DFT results

r2SCAN+rVV10 with HSE06 band edges gives a Ni(111) coating on AlF3(11−20) an n-SBH of 1.89 eV.
r2SCAN+rVV10 with HSE06 band edges gives Cmcm Nb2B3(111) deposited on C2/m In2Ge2O7(111) (remark: this method failed a lab check: a barrier's change between two metals on one substrate) an n-SBH of 0.27 eV and a p-SBH of 3.61 eV.
r2SCAN with hybrid band edges gives the GaN/a-Al0.5Si0.5O0.39N0.91 interface (remark: a learned potential made the glass; this method failed a lab check: barrier for electrons) a ΔEc (Al0.5Si0.5O0.39N0.91 relative to GaN) of 2.246 eV.
r2SCAN with HSE06 band edges gives AlGaN2(10-10) contacted by PdGa (remark: this method failed its lab check) an n-SBH of 2.13 eV and a p-SBH of 2.05 eV.
r2SCAN+rVV10 with HSE06 band edges gives 1L MoTe2 on a Pd(111) electrode (remark: this method failed a lab check: a barrier's change between two contacts, against spectra) an n-SBH of 0.893 eV and a p-SBH of 0.482 eV.
r2SCAN with HSE06 band edges predicts that AlN(000-1) contacted by FeB4 (remark: this method failed its lab check) has an n-SBH of 0.96 eV and a p-SBH of 4.65 eV.
r2SCAN with HSE06 band edges gives GaN(0001) contacted by Pd2Ga (remark: this method failed its lab check) an n-SBH of 0.99 eV and a p-SBH of 2.16 eV.
r2SCAN with HSE06 band edges gives Si(001) contacted by MgAu (remark: this method failed its lab check) an n-SBH of 0.49 eV and a p-SBH of 0.63 eV.